Computed values

- EuGd2O3 (space group Imm2, orthorhombic), under uniaxial strain of +3% in the [100] direction: PBE longest distance from Gd to its first shell of neighbours 2.334 Å, mean transverse strain -0.901 %
- GdPd (space group Cmcm), -1.5% uniaxial strain along [010]: PBEsol longest distance from Gd to its first shell of neighbours 2.990 Å, mean transverse strain 0.559 %